crystal  case  method  remark  quadrupole coupling C_Q of ¹⁷O [MHz]  field-gradient asymmetry η
underdense amorphous InGaZnO4 of density 5.24 g/cm³  O atom (bonded to 2 In and 1 Ga; to 3 In and 1 Ga without the defect; 3.40 Å from the defect) at an O vacancy (charge +2; the missing O was bonded to 1 In, 2 Ga and 1 Zn; nearest metals Ga at 1.9 Å, Ga at 2.0 Å, Zn at 2.1 Å, In at 2.5 Å and Zn at 3.7 Å)  r2SCAN  such values missed their lab check; a learned potential made the glass; includes a lasting rearrangement of the glass  5.00  0.12